Simulation summary

compound; space group; system; method; remark; result
Sn1 Ti2; P6_3/mmc, #194; -; DFT-PBEsol; -; density of states N(E) averaged over approximately E_F ± 0.4 eV 0.905 states/eV per atom
TiPd6In; P4/mmm; Nb substituting for Ti, 1 in 4; DFT (r2SCAN); -; density of states N(E) averaged over approximately E_F ± 0.4 eV 0.359 states/eV per atom
Al9 Ga1 Mn3; Cm, #8; close dopant pair; HISS; -; "density of states N(E) averaged over approximately E_F ± 0.4 eV 0.295 states/eV per atom; spin polarization ratio near the Fermi energy 1.76 %; net μ_spin per cell 17.37 μ_B; largest single-site spin moment (m_max) 3.403 μ_B"
Ir1 Nb3; Pm-3n, #223; point defect Pd_Nb, 1/24 substitution; DFT-PBEsol; -; density of states N(E) averaged over approximately E_F ± 0.4 eV 0.775 states/eV per atom
C15 YbFe2; -; neutral point defect Fe_Yb, 24-atom supercell; DFT-PBEsol; doubtful; density of states N(E) averaged over approximately E_F ± 0.4 eV 3.335 states/eV per atom
Ga2 Ni1 Rh3; P4/mmm, #123; point defect Pb_Ga, 1/8 substitution; DFT (LDA); -; "density of states N(E) averaged over approximately E_F ± 0.4 eV 0.944 states/eV per atom; spin polarization ratio near the Fermi energy -22.28 %; net μ_spin per cell 3.714 μ_B; largest single-site spin moment (m_max) 0.599 μ_B"
Ga4 Pt13 Y6; Im-3m, #229; point defect Au_Pt (next to 6 Y), 1/26 substitution; hybrid DFT (HSE06); -; density of states N(E) averaged over approximately E_F ± 0.4 eV 0.299 states/eV per atom
Ti10Al3Sb3; P-62m; Cd substituting for Sb, 1 in 6; DFT-PBEsol; -; density of states N(E) averaged over approximately E_F ± 0.4 eV 0.910 states/eV per atom
Ge5SiC; Imm2; -; DFT (LDA); -; density of states N(E) averaged over approximately E_F ± 0.4 eV 0.111 states/eV per atom
PtCu3; Pm-3m; As substituting for Cu, 1 in 24; DFT (r2SCAN); -; density of states N(E) averaged over approximately E_F ± 0.4 eV 0.327 states/eV per atom
Zr4Ta2C5; C2/m; -; MS0; -; density of states N(E) averaged over approximately E_F ± 0.4 eV 0.272 states/eV per atom
CaMg2Au2; I4/mmm; Cd substituting for Ca, 1 in 5; hybrid DFT (HSE06); -; density of states N(E) averaged over approximately E_F ± 0.4 eV 0.333 states/eV per atom